Computed values

The (100) surface of manganese aluminum boride Mn3Al2B2 [Cmmm, No. 65] (slab thickness = 7.1 Å) was studied in WC, where its work function equals 3.7 eV.
Within rSCAN, Na3H2I (100) [Immm, No. 71] (slab thickness = 8.6 Å) is found to have a CBM depth below vacuum of 1.1 eV.
A neutral La-on-Ca antisite defect in calcium lanthanum selenide Ca2LaSe3 [P-3m1, No. 164] (supercell size: 24 atoms, reference: pure elements) was studied in SOGGA (remark: doubtful: it includes the strain energy of another functional's geometry), where its defect formation energy equals -0.1 eV.
Au substituting for Pd in La-Pd compound LaPd [Pnma, No. 62] (1 out of 16) was studied in r2SCAN meta-GGA, where its a equals 7.489 angstrom, its cell parameter along the b axis equals 4.736 angstrom, its unit-cell parameter c equals 5.792 angstrom, its mean distance between the dopant and its 9 nearest neighbours equals 3.136 angstrom and its volume change per atom equals 0.556 %.
magnesium cyanamide (110) [I-42d, No. 122] (slab thickness = 9.5 Å) was studied in r2SCAN meta-GGA (remark: doubtful: the cells may differ in a second way, such as a distortion that only some of them made, so their differences needn't come from the stated change), where its ionisation energy equals 6.5 eV.
Within HSE06 hybrid DFT, ordered Mg0.5Cd0.5Se0.5Te0.5 (11-20) [R3m, No. 160] (slab thickness = 6.6 Å) is found to have a calculated minimum vertical band gap of 2.741 eV.
Within r2SCAN meta-GGA, Pd substituting for Ni in Ni6CuIn5 [P-6m2] (1 in 18) is found to have an a of 5.186 angstrom, a unit-cell parameter c of 8.516 angstrom, a mean distance between the dopant and its 10 nearest neighbours of 2.659 angstrom and a volume change per atom of 1.202 %.
Within MVS, a neutral H interstitial defect in strontium tungsten oxide SrW4O12 [Im-3m, No. 229] (34-site supercell) (remark: doubtful: the cell's symmetry or starting geometry may have kept it from a lower structure) is found to have an average DOS within approximately ±0.4 eV of the Fermi level of 0.208 states/eV per atom.
Within PET-OMat-S (machine-learned potential), TaCrMo4 [P2/m] is found to have a compression modulus of 234 GPa.
ordered Ca2NCl0.5I0.5 (11-20) [R-3m, No. 166] (slab thickness = 3.7 Å) was studied in r2SCAN meta-GGA, where its ionisation energy equals 3.0 eV.
Within GGA-PBEsol, a neutral Hf-on-Rh antisite defect in Al3NiRh2Zr2Hf [Cm, No. 8] (supercell size: 27 atoms, reference: pure elements) is found to have a defect formation energy of 3.3 eV.
The (10-10) surface of tantalum niobium carbide Ta2NbC3 [P-3m1, No. 164] (slab thickness = 8.2 Å) was studied in r2SCAN meta-GGA, where its work function equals 4.2 eV.
Within r2SCAN meta-GGA, Sr3CoC3PN2 [Pm] is found to have a reciprocal of the direction-averaged inverse hole effective mass of 2.498 m₀.
Within GGA-PBEsol, Ca2CdPAs [Cmc21] is found to have a V/N of 24 Å^3/atom.
Sc4CNSe2 [P2/m, No. 10] was studied in MGGAC, where its average DOS within approximately ±0.4 eV of the Fermi level equals 0.278 states/eV per atom.
Within rev-vdW-DF2, a two-dimensional (2D) nanosheet of iron lead oxide FePbO3 [R-3, No. 148] (number of layers: 1) is found to have a calculated energy band gap of 0.0 eV.